Simulation summary

When TiTa2C3 (P4/nmm) is calculated with PBEsol, the ab-plane electron-phonon resistivity at 300 K is 17.89 μΩ cm, the c-axis electron-phonon resistivity at 300 K is 16.15 μΩ cm, the EPC constant λ is 0.625 and the average distance an electron travels between collisions at 300 K is 5.461 nm.
We ran EAM (force field) on AuAgNi8 (P2/m) and found that its V/N is 12.4 Å³/atom.
We ran B3LYP+SOC on Hg4MgSe5 (R3m) and found that its calculated bandgap is 0.25 eV.
When Bi3Sc6TeSe2 (C2/m) is calculated with SevenNet-0 (machine-learned potential), the G_VRH is 21.74 GPa, the modulus of elasticity (Hill average) is 59.30 GPa, the Poisson's ratio from the Hill-averaged bulk and shear moduli is 0.364, the polycrystalline longitudinal sound velocity is 3.908 km s⁻¹, the polycrystalline shear wave velocity is 1.807 km s⁻¹ and the elastic Debye temperature θ_D is 208.5 K.
When Ca4AsSbO (I4mm) ((100) biaxial strain, ε = -0.8%) is calculated with HSE06, the calculated smallest direct gap is 1.982 eV, the strain energy is 1.144 meV per atom and the mean biaxial stress (tension positive) is -0.955 GPa.
When Pb4Sr2Te5S (C2/m) is calculated with LDA, the E_form is -0.87 eV per atom.
When Al5AsSb4 (I-4m2) is calculated with PET-OMAD-S (machine-learned potential) (remark: without LO-TO splitting), the highest optical phonon frequency at Γ is 341 1/cm.
We ran HSE06 on PtSrO3 (Imma) ((100) biaxial strain, ε = +2%) and found that its length of lattice vector a is 5.403 Å, its unit-cell edge length b is 8.019 Å, its unit cell dimension c is 5.814 Å, its crystal density is 8.719 g cm⁻³, its ⟨d_NN⟩ is 2.120 Å and its minimum first-shell coordination distance d_min of Pt is 2.033 Å.